When Hf substituting for Sc in Sc4RuIr3 [I4/mmm] (1 in 16) is calculated with HSE06 hybrid DFT, the substitution energy is -0.42 eV.

We ran PET-OMat-S (machine-learned potential) on an antimony substitutional on bismuth in Ti<sub>6</sub>NbBi [Amm2, orthorhombic] (substitution level 1/4) and found that its substitution energy is -0.93 eV.

When Cd substituting for Al in Nb2AlC MAX phase [P63/mmc] (1 in 8) is calculated with r2SCAN meta-GGA, the substitution energy is 1.12 eV.

When a Cu_Ir center (14-fold site) in Mg2Ir5ZnB2 [P4/mbm] (1 in 20) is calculated with HSE06 hybrid DFT (remark: doubtful: it includes the strain energy of another functional's geometry), the substitution energy is 0.73 eV.

When P substituting for Se (site 1 of 2) in Zr6C2NSe3 [C2/m] (1 in 9) is calculated with HSE06 hybrid DFT, the substitution energy is 0.17 eV.

We ran HSE06 hybrid DFT on a selenium substitutional on chlorine in Cs<sub>2</sub>AgAuCl<sub>2</sub>Br<sub>4</sub> [I4/mmm, tetragonal] (substitution level 1/8) (remark: doubtful: it includes the strain energy of another functional's geometry) and found that its substitution energy is 2.58 eV.

When a molybdenum substitutional on chromium in hexagonal chromium disilicide (substitution level 1/9) is calculated with GGA-PBEsol, the substitution energy is -0.07 eV.

When a gold substitutional on nickel in γ′-trinickel aluminide (substitution level 1/24) is calculated with rev-vdW-DF2 (remark: doubtful: it includes the strain energy of another functional's geometry), the substitution energy is 0.41 eV.

We ran MACE-MPA-0 (machine-learned potential) on a cesium substitutional on barium in BaAg<sub>3</sub>In<sub>4</sub> [P4/mmm, tetragonal] (substitution level 1/4) and found that its substitution energy is 1.56 eV.

When a gallium substitutional on aluminum (10-fold site) in ScV<sub>4</sub>Al<sub>8</sub> [I4/mmm, tetragonal] (substitution level 1/16) is calculated with PET-OMat-S (machine-learned potential), the substitution energy is -0.03 eV.

We ran GGA-PBEsol on an iron substitutional on nickel in YNiP [P6<sub>3</sub>/mmc, hexagonal] (substitution level 1/12) and found that its substitution energy is 1.17 eV.

When P substituting for Te (site 3 of 7) in Cd7ZnSeTe7 [Cm] (1 in 21) is calculated with PET-OMat-S (machine-learned potential), the substitution energy is 1.17 eV.

We ran HSE06 hybrid DFT on a tantalum substitutional on molybdenum in Cs<sub>3</sub>MoO<sub>3</sub>F<sub>3</sub> [R3, rhombohedral] (substitution level 1/4) and found that its substitution energy is -0.58 eV.

We ran GGA-PBEsol on a zinc substitutional on aluminum in Fe<sub>2</sub>CoAl [Pmmm, orthorhombic] (substitution level 1/8) and found that its substitution energy is 1.26 eV.

When a rhenium substitutional on tantalum in gamma′-TaCo<sub>3</sub> (substitution level 1/8) is calculated with TM, the substitution energy is 1.00 eV.

When a vanadium substitutional on titanium in C54 titanium disilicide (substitution level 1/12) is calculated with GGA-PBEsol, the substitution energy is 0.29 eV.

When an aluminum substitutional on gallium in YAu<sub>2</sub>Ga<sub>2</sub> [I4/mmm, tetragonal] (substitution level 1/10) is calculated with r2SCAN meta-GGA, the substitution energy is -0.34 eV.

When Cd substituting for In in Y2Sc3InN6 [P4mm] (1 in 4) is calculated with TM (remark: doubtful: it includes the strain energy of another functional's geometry), the substitution energy is 1.29 eV.

We ran GGA-PBEsol on Se substituting for S (next to 5 Pb and 1 Sn) in Pb3Sn2S3Te2 [Cm] (1 in 9) and found that its substitution energy is 0.02 eV.

We ran GGA-PBEsol on Sb substituting for Te (site 1 of 4) in MgCd7Te8 [Fmm2] (1 in 24) and found that its substitution energy is 1.58 eV.

We ran PET-MAD-S 1.6 (machine-learned potential) on an antimony substitutional on ruthenium in CsCl-type ruthenium aluminide (substitution level 1/16) and found that its substitution energy is 1.64 eV.

When a sulfur substitutional on selenium (next to 1 Cu and 2 In) in CuIn<sub>4</sub>AlSe<sub>8</sub> [P-42m, tetragonal] (substitution level 1/16) is calculated with r2SCAN meta-GGA, the substitution energy is -0.11 eV.

We ran SCAN+rVV10 on a zinc substitutional on aluminum (site 4 of 4) in InAl<sub>2</sub>P<sub>3</sub> [P3m1, trigonal] (substitution level 1/16) (remark: doubtful: it includes the strain energy of another functional's geometry) and found that its substitution energy is 1.54 eV.

We ran GGA-PBEsol on an arsenic substitutional on silicon in palladium silicide (Pd<sub>2</sub>Si) [Fm-3m, cubic] (substitution level 1/8) and found that its substitution energy is 1.13 eV.

We ran mBEEF on Ca substituting for Sr in SrPt4Ga2Al [R-3m] (1 in 4) (remark: doubtful: it includes the strain energy of another functional's geometry) and found that its substitution energy is 0.00 eV.

We ran rVV10 on an antimony substitutional on tellurium (site 6 of 6) in HfMo<sub>3</sub>Se<sub>2</sub>Te<sub>6</sub> [P3m1, trigonal] (substitution level 1/24) and found that its substitution energy is 0.84 eV.

When a zinc substitutional on tin in U<sub>2</sub>Ru<sub>2</sub>Sn [P4/mbm, tetragonal] (substitution level 1/6) is calculated with GGA-PBEsol, the substitution energy is 0.93 eV.

We ran r2SCAN meta-GGA on Se substituting for S (site 1 of 3) in La3CrAlS7 [P63] (1 in 14) and found that its substitution energy is 0.54 eV.

We ran GGA-PBEsol on In substituting for Si (4-fold site) in La2AuCu4Si3 [C222] (1 in 9) and found that its substitution energy is 0.22 eV.

When K substituting for Cs in Cs2NpBr6 [Fm-3m] (1 in 8) is calculated with r2SCAN meta-GGA (remark: doubtful: the cell isn't fully relaxed), the substitution energy is 0.56 eV.

When a chlorine substitutional on oxygen (site 1 of 9) in GaAlO<sub>3</sub> [Cm, monoclinic] (substitution level 1/27) is calculated with GGA-PBEsol, the substitution energy is 7.60 eV.

We ran mBEEF on a cadmium substitutional on lithium in layered LiRhO<sub>2</sub> [R-3m, rhombohedral] (substitution level 1/13) (remark: doubtful: it includes the strain energy of another functional's geometry) and found that its substitution energy is 4.69 eV.